Task: estimate the PBE0 result for rhombohedral B5P3As2 (space group R3m).
Answer: theoretical electronic band gap 2.4 eV

In experiments on unstrained Y2O3 (Ia-3), the band gap is 5.6 eV (approximate).
Q: What does HSE06@PBE give for Y2O3 (space group R-3c) (+0.75% biaxial strain in the (0001) plane)?
A: The theoretical electronic band gap is 6.0 eV.